Calculated properties

We ran r2SCAN+SOC on Pt2Pd3Cu (P4/mmm, tetragonal) and found that its calculated VBM–CBM gap is 0.00 eV.
When Ba2MgH6 (P-3m1, trigonal) is calculated with WC, the calculated Eg (direct) is 2.862 eV.